Simulation summary

Within hybrid DFT (HSE06), Mo<sub>4</sub>O<sub>24</sub>P<sub>5</sub> [No. 9] is found to have a computed E<sub>g</sub> (direct) of 0.98 eV and a computed electronic band gap E<sub>g</sub> with SOC included of 0.98 eV.
GaSiS<sub>3</sub> [No. 162] (temperature: 300, mass of: Ga, mass: 114.8) was studied in Boltzmann equation in r2SCAN+rVV10, with Ga's mass set to 114.8, where its coherence fraction κ<sub>C</sub>/(κ<sub>P</sub> + κ<sub>C</sub>) at room temperature from r2SCAN BTE calculations with one element's mass modified equals 6.59 %, its four-phonon contribution to the total scattering rate of heat-carrying phonons at room temperature with one element's mass modified (BTE, r2SCAN) equals 6.7 %, its κ-weighted median phonon MFP at room temperature with mass substitution on one element (Boltzmann transport, r2SCAN meta-GGA) equals 70.6 nm, its a-axis lattice thermal conductivity κ<sub>lat</sub> at room temperature with mass substitution on one element (r2SCAN, phonon BTE) equals 3.66 W/m-K, its b-axis lattice thermal conductivity at room temperature (BTE, r2SCAN) with the atomic mass of one element changed equals 3.66 W/m-K and its r²SCAN Boltzmann transport lattice thermal conductivity κ<sub>lat</sub> along c at room temperature with an artificial mass for one element equals 1.58 W/m-K.
CaGaO<sub>4</sub>B [No. 37] was studied in DFT (r2SCAN), where its modulus of rigidity (G) equals 27 GPa and its Young's modulus of elasticity equals 74 GPa.
Within r2SCAN+U, Fe<sub>3</sub>MnO<sub>5</sub> [No. 63] is found to have a theoretical density of 5.45 g cm⁻³ and an energy relative to competing phases of 52 meV/atom.
Within DFT (r2SCAN), PrAgSb2 [P4/nmm] is found to have a cell volume per atom of 26.2 Å³/atom.
TiSc<sub>3</sub>O<sub>6</sub> (21-34) [No. 148] was studied in DFT (r2SCAN), where its γ<sub>surf</sub> equals 1.36 J/m2.
Within DFT (r2SCAN), TiSc<sub>2</sub>N<sub>3</sub> (001) [No. 139] is found to have a γ<sub>surf</sub> of 1.29 J/m2.
Within r2SCAN, for the best-conducting or the mean polarisation, Bi<sub>4</sub>CuLa<sub>2</sub> [No. 115] (remark: above a zero of ε1 at 1.99 eV that is too damped to count) is found to have a lowest plasmon resonance energy (max-conductivity or avg. polarization) of 12.78 eV.